According to HSE06-D3(BJ)//r²SCAN+rVV10 with a ωB97M-V cluster correction, the etch step (*O)SiF3 + HCOOH(g) → *OH + SiF3(OCHO)(g) (HCOOH breaking the last Si-O back bond; once the site has reacted with 2 HF) on α-cristobalite SiO2(101) surface with 4.9 single silanols/nm² (1.63 nm² slab model) (remark: r2SCAN+rVV10 missed its lab check on barriers; a higher saddle may lie on the way; the saddle covers only a later part of the step; the saddle covers only part of the step; the saddle may be that of another motion) has a ΔE‡_rev (adsorbed products → TS) of 0.46 eV.

According to DD-r²SCAN, Zr on Al's site next to Zr on Al's site in alpha-Al2O3 (R-3c) (in its lowest form at each charge) (remark: the supercell may bias an open shell's anisotropy; not checked against measurements) has a change in formation energy per unit tensile biaxial strain in the (001) plane for charge state -1 with the Fermi level at the valence band maximum of -754 meV/%, a dE_f/dε for uniaxial stress ∥ [100] (ε > 0 in tension, q = -1, E_F = E_VBM, min. over orientations) of -313 meV/% and a maximum strain derivative of the defect formation energy over orientations, uniaxial tension along [100], charge state -1, Fermi level at the VBM of -239 meV/%.

At the HSE06 on r²SCAN geometries level, an O atom (neighbours Ga at 1.80 Å (which has 4 O), Ga at 1.94 Å (5 O), Ga at 1.97 Å (3 O); 2.9 Å from the defect) at an O vacancy with one H 3.0 Å away (charge 0; as H on metal; the missing O was bonded to 2 Ga and 2 Zn; the metals nearest to the vacant site are Ga at 1.9 Å, Zn at 2.1 Å, Ga at 2.1 Å, Zn at 3.2 Å and Ga at 3.2 Å) in amorphous Ga-Zn oxide (Ga:Zn = 2:1) (remark: not checked against measurements; a learned potential made the glass; this form is never the stable one in HSE06) shows a Fermi contact coupling A_iso of ¹⁷O of -32.7 MHz, a smallest-magnitude principal value of the ¹⁷O hyperfine tensor of -22.9 MHz, a principal ¹⁷O HFCC (middle in magnitude) of -23.1 MHz and a largest-magnitude ¹⁷O A-tensor principal component of -52.2 MHz.

At the transition-state theory with Eckart tunneling on r²SCAN-D4//ωB97X-D3(BJ) level, the gas-phase ligand exchange Ni(CH2CHCH2)Cp + SiH2I2 → NiCpI + SiH2ICH2CHCH2 (remark: not checked against measurements; needs a change of spin, so may be far slower; another path, which needs no crossing of spins, may set the rate) shows a log10(k_∞/cm³ molecule⁻¹ s⁻¹) at 100 °C on the triplet surface of -29.8, a log10(k_∞/cm³ molecule⁻¹ s⁻¹) at 200 °C on the triplet surface of -26.6, a log10(k_∞/cm³ molecule⁻¹ s⁻¹) at 300 °C on the triplet surface of -24.5 and a log10(k_∞/cm³ molecule⁻¹ s⁻¹) at 400 °C on the triplet surface of -23.0.